{"compound": "amorphous SiO2 surface with an OH density of 4.1 nm⁻²", "system": "etch step (*O)2Si(OH)2 + HF(g) → (*O)SiF(OH)2 + *OH (HF breaking the Si-O back bond, with a neighbouring group of the surface as the proton's relay), one Si at the site coordinated before the step to O at 1.60, 1.63, 1.64 and 1.64 Å, 1.45 nm² simulation cell", "method": "rev-vdW-DF2//r²SCAN+rVV10", "remark": "not checked against measurements; one patch of a glass that a learned potential made; one site of one small amorphous model; the surface is metastable, as it has a lower form", "reactant adsorption energy before reaction (negative means binding) [eV]": -0.74}